optB86b-vdW on r²SCAN geometries predicts that solute Zn atoms in IrO2 (P42/mnm) (Δμ_i ≤ 0 and vacancy E_f ≥ 0 as the only bounds on the rich limits, no limits from other compounds) (remark: the same calculation in r2SCAN missed its lab check; this route is in doubt) has an equilibrium activation energy Q for diffusion via Ir vacancies in the Ir-rich limit, measured from its lowest-energy site of 7.10 eV and an equilibrium activation energy Q for diffusion via Ir vacancies in the O-rich limit, measured from its lowest-energy site of 4.26 eV. optB86b-vdW on r²SCAN geometries predicts that dissolved Au in IrSi (Pnma) (rich limits set by the pure elements or spontaneous vacancies, ignoring other compounds) (remark: the same calculation in r2SCAN missed its lab check; this route is in doubt) has an equilibrium activation energy Q for diffusion via Ir vacancies in the Ir-rich limit, measured from its lowest-energy site of 4.47 eV and an equilibrium activation energy Q for diffusion via Ir vacancies in the Si-rich limit, measured from its lowest-energy site of 3.18 eV.